DFT results

crystal; space group; case; method; remark; WF [eV]
RuNiGeSi (100); P2_1; 13.9 Å film; r²SCAN; -; 4.28
Mg3La3Au2In; P-62m; (10-10) surface, 19.6 Å film; r²SCAN+SOC; -; 2.79
RbO2F2; C2/m; (100) surface, 6.7 Å film; HSEsol; -; 6.75
Au2CuZn4 (0001); R-3m; 20.4 Å film; r²SCAN+SOC; doubtful; 4.26
TiVAl2 (100); I4/mmm; 11.6 Å film; PBEsol; -; 4.25
W2RuPt (100); I4/mmm; 5.8 Å film; r²SCAN; -; 4.67
LaRuIrB2 (100); I-4m2; 5.9 Å film; r²SCAN+SOC; -; 4.07
TaW4S8Se2; Cm; sheet, 2 layers; optB88-vdW; -; 5.75
ordered Sr0.5Ca0.5Ga (010); Amm2; 4.1 Å film; r²SCAN; -; 2.19
BaYAg2 (110); P4/mmm; 10.6 Å film; PBEsol; -; 2.76
YGa3Al2 (10-10); P-3m1; 7.8 Å film; LDA; -; 4.49
Zn2Ga2Al3 (100); C2/m; 17.1 Å film; PBEsol; -; 4.24
Ta3W2Ru (101); P4/mmm; 12.1 Å film; MS-B86bl; -; 3.66
TaW6 (10-10); R-3; 6.8 Å film; r²SCAN; -; 4.56
In3Te2 (11-20); R-3m; 4.3 Å film; PBEsol; -; 4.76
YTaN2 (010); Pnma; 6.4 Å film; r²SCAN+SOC; -; 3.35